- TlYP₂S₆ [P2₁, No. 4]: DFT-r2SCAN elastic constant (C44) 16.6 GPa, elastic constant (C55) 8.2 GPa, elastic constant (C66) 18.3 GPa, elastic constant (C15) -0.3 GPa, elastic constant (C25) 1.3 GPa, elastic constant (C35) 6.3 GPa
- Sc₃Zr₃CuTe₂ [P6̄2m, No. 189]: DFT-r2SCAN elastic constant (C11) 179 GPa, elastic constant (C12) 64.9 GPa, elastic constant (C13) 61.9 GPa, elastic constant (C33) 174 GPa, elastic constant (C44) 78.4 GPa